First-principles data

Task: estimate the GFN1-xTB (tight binding) result for trigonal SnSi5C6 (P3m1) (+1.2% isotropic strain within the (0001) plane).
Answer: harmonic mean of the directional hole effective masses 1.300 mₑ, strain energy 4.998 meV atom⁻¹ and half-trace of the in-plane stress tensor (compression negative) 5.633 GPa

Task: estimate the PBEsol result for tetragonal Ca2ScTaO6 (P4/mmm) (remark: doubtful).
Answer: harmonic mean of the directional hole effective masses 0.714 mₑ

Q: What does PBEsol give for defect chalcopyrite CdGa2Se4 (I-4) (-3% biaxial strain in the (001) plane)?
A: The harmonic mean of the directional hole effective masses is 0.249 mₑ, the strain energy is 6.851 meV atom⁻¹ and the half-trace of the in-plane stress tensor (compression negative) is -1.431 GPa.

Q: What does GLLB-SC give for rhombohedral InGa3O6 (R3) (remark: doubtful)?
A: The harmonic mean of the directional hole effective masses is 1.763 mₑ.

Task: estimate the TASK result for orthorhombic PbMgSSe (Pmm2) (remark: doubtful).
Answer: harmonic mean of the directional hole effective masses 0.660 mₑ

Task: estimate the revPBE+D3(BJ) result for rock-salt KF (under uniaxial strain of +2% in the [001] direction, other dimensions fixed) (remark: doubtful).
Answer: harmonic mean of the directional hole effective masses 2.946 mₑ

Task: estimate the PBEsol result for scheelite SrWO4 (-1.5% isotropic strain within the (001) plane).
Answer: harmonic mean of the directional hole effective masses 2.291 mₑ, strain energy 3.470 meV atom⁻¹ and half-trace of the in-plane stress tensor (compression negative) -2.385 GPa

Q: What does r²SCAN+D3(BJ) give for a nanosheet of SnCdSe2 (+3% uniaxial strain along the shortest lattice vector)?
A: The harmonic mean of the directional hole effective masses is 0.705 mₑ, the strain energy is 4.245 meV atom⁻¹ and the σ2D (uniaxial, tensile positive) is 0.814 N/m.